Computed values

We ran r2SCAN+rVV10//rev-vdW-DF2 on an atom of chlorine bound to the silicon-terminated (110) face of Mo3Si already covered with 3.7 N(CH3)2 units per square nanometer (A = 1.35 nm²) (remark: the same calculation in rev-vdW-DF2 missed its lab check on clean surfaces; the layer rearranges into a higher form than its reference, and a lower one may exist; the search may have missed a lower arrangement of the layer) and found that its surface binding energy of the adsorbate, Eb (negative if bound) is -3.42 eV and its change in E_ads with respect to the pristine surface (positive = less strongly bound) is -0.07 eV.
We ran r2SCAN+rVV10//rev-vdW-DF2 on CH3 adsorbed on Al/Co-terminated CoAl(110) precovered with 6.6 CH3 per nm² (A = 0.91 nm²) (remark: the same calculation in rev-vdW-DF2 missed its lab check on clean surfaces; the slab's lower magnetic state isn't used) and found that its surface binding energy of the adsorbate, Eb (negative if bound) is -1.35 eV and its change in E_ads with respect to the pristine surface (positive = less strongly bound) is 0.96 eV.
We ran r2SCAN meta-GGA on the recoil ejection of HfF from the surface of reconstructed bare m-HfO2 (001), with O swapped for 2 F at 5.7 nm⁻² (kick away from the surface along its normal, on HfF as a whole, 3 Hf-O and 3 Hf-F anchoring bonds, Hf 1.69 Å below the topmost atom, 1.06 nm² cell, 0 K) and found that its mean partial charge from Bader analysis on the oxygen attached to it before momentum transfer is -1.33 e.
We ran PBE0-D3(BJ)//ωB97X-D3(BJ) on the bimolecular oxidative-addition reaction between Pt(CH3)2(CO)(g) and HBr(g) producing PtH(CH3)2Br(CO)(g) (remark: the same calculation in ωB97M-V missed its lab check on activation energies; part of the path wasn't followed, so the barrier may be higher) and found that its enthalpy change from the separated reactants to the singlet activated complex at 298 K is -41.0 kJ/mol.
We ran HISS on the Si_2Ge≡Ge• dangling bond with added Cl, near the SiO2/relaxed Si0.5Ge0.5(001) interface (within Si0.5Ge0.5, 0.5 Å from interface no. 2) (remark: one site in one model; the site was built around H, so may be tight; a lower structure may be missing; not checked against measurements) and found that its energy change upon passivation, with atoms supplied by or released as Cl2 molecules and the Fermi energy at the center of the Si0.5Ge0.5 bandgap (negative when exothermic) is -1.94 eV and its ΔE_pass for HCl → 1/2 H2 passivation (exothermic < 0), EF at midgap of Si0.5Ge0.5 is -0.92 eV.
When GaSb (space group F-43m) doped with Be to 1.1×10²¹ cm⁻³ (6.25% substitution of Ga) (periodic impurity array (q = 0), undoped r2SCAN+rVV10 latt. params., w/o SOC) is calculated with r2SCAN meta-GGA (remark: the same calculation in HSE06 missed its lab check), the calculated energy gap change of the dopant-free host with an equal number of holes in a homogeneous neutralizing background is 0.001 eV, the increase in the optical gap ΔEg,opt (undoped host, equal hole density in jellium) is 0.710 eV, the hole optical effective mass (undoped host, same hole concentration, jellium background) is 0.350 m_e and the ħω_p (unscreened, undoped host with jellium background, equal hole density) is 2.08 eV.
We ran DD-RSH-CAM on an interstitial W atom in zirconium(IV) silicate (space group I4_1/amd) (remark: a lower state may be missing; spin-orbit coupling matters here, and is left out; less sure for a partly filled d or f shell; a charge may not be stable; this method missed its lab check) and found that its (5+/4+) thermodynamic transition level above the valence band edge is 3.50 eV, its (5+/4+) thermodynamic transition level below the conduction band edge is 4.49 eV, its (4+/3+) thermodynamic transition level above the valence band edge is 3.72 eV and its (4+/3+) thermodynamic transition level below the conduction band edge is 4.28 eV.
We ran HISS on a Si vacancy near the interface of nitrided SiO2 on Si(110) (2.7 Å into Si from interface 1, 4-fold Si-coordinated site) (remark: one site in one model; one charge is only metastable; a nearby site is lower; a lower state of another sort isn't counted; the defect moves or rebonds away from this site; includes a wider rearrangement of the stack; its rebonding leaves an atom further out short of a bond; the same calculation in HSE06 missed its lab check) and found that its energy of the 0/-2 charge transition level above the valence-band maximum of silicon is 1.59 eV.